DFT results

| Compound | Space group | Case | Method | Remark | Result |
|---|---|---|---|---|---|
| Ta₃MoAs₃P | Cm, no. 8 | (010)-oriented surface, 8.4 Å film | PET-MAD-S 1.6 (machine-learned potential) | - | specific surface energy 2.4 J m-2 |
| Sr₄SbP₂ | I4̄2d, no. 122 | - | r2SCAN+D3(BJ)-ATM | - | density of states N(E) averaged over approximately EF ± 0.4 eV 0.763 states/eV per atom |
| In2GaAl3As6 | P3m1 | Sn substituting for In (site 2 of 2), 1 in 8 | r²SCAN | doubtful | substitution energy 1.3 eV |
| Cd₂SnSi₂O₈ | C2/m, no. 12 | neutral Oᵢ center, 26-atom cell, from the pure elements | r²SCAN | - | formation energy 1.2 eV |
| HfTa₃Pt₄Si₄ | Pm, no. 6 | - | HSE | - | calculated energy gap 0.0 eV |
| Nb₄Mo₃Ru₂ | P3̄m1, no. 164 | - | PET-OMat-S (machine-learned potential) | - | volume per atom 16 Å³ per atom |
| TiV₂Mo | F4̄3m, no. 216 | - | HSEsol+SOC | - | density of states N(E) averaged over approximately EF ± 0.2 eV 1.363 states/eV per atom; ⟨vF⟩ 4.473 10⁵ m/s |
| Ba₂CaBiO₆ | R3̄, no. 148 | (112̄0)-oriented surface, 12.3 Å film | r2SCAN+D3(BJ) | - | specific surface energy 1.1 J m-2 |